First-principles data

* orthorhombic ZnSiN2 (Pna21, no. 33), (100) surface, 7.9 Å film: PBEsol E_surf 2.05 J/m2
* ZrTiSi4 (Amm2): PBEsol DOS within ~0.4 eV of E_F 0.271 states/eV per atom
* ordered Sn0.5Ge0.125Si0.375 (Pm, no. 6), Sb_Sn center (next to 1 Ge and 3 Si), 25% Sb: LDA DOS within ~0.4 eV of E_F 0.274 states/eV per atom
* Be4CdSe5 (I-4m2, no. 119), (100) surface, 5.6 Å film: PBEsol valence band maximum below the vacuum level 5.12 eV
* pyrite-type AuSb2: PBEsol DOS within ~0.4 eV of E_F 0.408 states/eV per atom
* InGaSSe (R3m), sheet, 2 layers: PBE0@PBE theoretical band gap 2.57 eV
* SnGe2O6 (C2, no. 5), neutral Ge_i center, 36-atom cell, from the pure elements: MACE-MPA-0+D3(BJ) (machine-learned potential) formation energy E_f 1.16 eV
* Al4La (I4/mmm, no. 139): WC (remark: doubtful: it includes the strain energy of another functional's geometry) E_form -0.34 eV atom⁻¹; vs experiment: Al4La (β'): formation enthalpy = -176 kJ/mol
* Janus PtSSe (P3m1), sheet, 2 layers: r2SCAN (remark: doubtful) valence band maximum below the vacuum level 5.96 eV
* Zn4CdMgO6 (P3m1, no. 156): HSE06@PBE theoretical max. energy gap near E_F 1.800 eV, theoretical E_LUMO − E_HOMO 1.800 eV
* 3C-Ag, (001) surface, 8.2 Å film: SCC-DFTB (tight binding) DOS within ~0.2 eV of E_F 0.279 states/eV per atom
* MgZnSiO4 (Imma), neutral Si vacancy, 28-atom cell, from the pure elements: rVV10 (remark: doubtful: it includes the strain energy of another functional's geometry) formation energy E_f 11.52 eV
* TiZr2Si3O12 (P2, no. 3): PBEsol (remark: doubtful) harmonic mean of the directional hole effective masses 2.198 m_e
* ordered Hf0.5Zr0.5Se2 (C2/m, no. 12): GLLB-SC harmonic mean of the directional hole effective masses 0.414 m_e
* BN (Fmm2, no. 42), isolated sheet, 4 layers: non-SCC DFTB+LJ (tight binding) average electron effective mass 0.52 m_e
* Se5S4 (P1, no. 1): PBE+D3 average electron effective mass 0.22 m_e